First-principles data

- hexagonal dicobalt silicide [#194]: rev-vdW-DF2 formation enthalpy -0.39 eV/atom [experiment: Co2Si (Pnma): formation enthalpy = -27.6 kcal/mol (298 K, listed as formation energy)]
- HfPd5 [F-43m]: optB88-vdW (remark: doubtful: it includes the strain energy of another functional's geometry) formation enthalpy -0.40 eV/atom
- tetragonal TaTiN2 [#123]: SCAN (remark: doubtful: it includes the strain energy of another functional's geometry) formation enthalpy -1.47 eV/atom
- orthorhombic lithium iron(II) chloride [#65]: PBEsol formation enthalpy -1.38 eV/atom
- rhombohedral Pb4MgSe3Te2 [#160]: r2SCAN (remark: doubtful: it includes the strain energy of another functional's geometry) formation enthalpy -0.72 eV/atom
- hexagonal SbVBi2I2 [#187]: PBE+D3(BJ) formation enthalpy 0.09 eV/atom
- Ti2VSe3Te3 [P3m1]: PBE (remark: doubtful: it includes the strain energy of another functional's geometry) formation enthalpy -0.76 eV/atom
- BaPbO3 [Imma], started as Imma: PBE formation enthalpy -1.68 eV/atom
- trigonal HfSi5C6 [#156]: PET-OMAD-S (machine-learned potential) formation enthalpy -0.15 eV/atom
- orthorhombic BiNbTe4 [#74]: PET-OMAD-S (machine-learned potential) formation enthalpy -0.19 eV/atom
- ZrTaSi4 [C2/m]: LAK (remark: doubtful: it includes the strain energy of another functional's geometry) formation enthalpy -0.33 eV/atom
- trigonal Ge6Si5C [#156]: PBEsol formation enthalpy 0.23 eV/atom
- tetragonal TiVO4 [#119]: LDA (remark: doubtful: it includes the strain energy of another functional's geometry) formation enthalpy -3.03 eV/atom
- tetragonal ordered Sc0.5In0.5N [#123]: PBEsol formation enthalpy -0.90 eV/atom
- trigonal Fe3CoPd2 [#156]: PBEsol (remark: doubtful: the run may have ended in a false, metastable or unconverged electronic or spin state) formation enthalpy 0.15 eV/atom
- cubic ScTiIr6B [#216]: MACE-MPA-0 (machine-learned potential) formation enthalpy -0.72 eV/atom
- orthorhombic ordered Cs0.75Li0.25Ge [#62]: PBEsol formation enthalpy -0.28 eV/atom
- hexagonal SnReTe4 [#187]: rev-vdW-DF2 formation enthalpy 0.14 eV/atom
- HfZrN2 [P-6m2], P-6m2 order with 25% unlike pairs: r2SCAN (remark: doubtful: it includes the strain energy of another functional's geometry) formation enthalpy -1.96 eV/atom
- hexagonal B2NP [#187]: LDA formation enthalpy 0.02 eV/atom
- tetragonal tantalum arsenide [#109]: rev-vdW-DF2 formation enthalpy -0.51 eV/atom
- Sn7Si5 [C2]: PBEsol formation enthalpy 0.12 eV/atom
- tetragonal Sc2PCl3 [#123]: revPBE formation enthalpy -1.54 eV/atom
- trigonal SnHf3C2Ge2 [#156]: PBE formation enthalpy -0.05 eV/atom
- rhombohedral GeScSbTe4 [#160]: r2SCAN (remark: doubtful: it includes the strain energy of another functional's geometry) formation enthalpy -0.54 eV/atom
- rhombohedral BiSbS3 [#160]: PET-OMat-S+D3(BJ) (machine-learned potential) formation enthalpy -0.40 eV/atom
- PbZrO3 [P4mm]: PBE formation enthalpy -2.48 eV/atom
- orthorhombic Sr2OCl2 [#65]: WC formation enthalpy -2.78 eV/atom
- tetragonal PbZnTe2 [#115]: r²SCAN+D3(BJ) (remark: doubtful: it includes the strain energy of another functional's geometry) formation enthalpy -0.30 eV/atom
- Cu6S4SeTe [P3m1]: PBEsol formation enthalpy -0.16 eV/atom
- tetragonal CuAuRe2O8 [#82]: PBEsol formation enthalpy -1.09 eV/atom
- rhombohedral Al3B2P2As3 [#160]: PBE formation enthalpy -0.19 eV/atom